First-principles data

- hexafluorobutadiene adsorbed on 4H-SiC(0001), with one OH on each top Si atom, coverage 1.02 per nm², intact: r2SCAN+rVV10 (remark: not checked against measurements; an idealized termination) adsorption energy, defined as E(adsorbate/surface) − E(surface) − E(free adsorbate) -0.51 eV
- Y,F-codoped polar orthorhombic HfO$_2$ (Pca2₁) with Y on 12.5% of cation sites and F on 6.25% of anion sites, zero stress, one Hf$_{28}$Y$_4$O$_{60}$F$_4$ special quasirandom structure (SQS): PBEsol (remark: not checked against measurements) one third of the trace of the optical dielectric tensor 4.89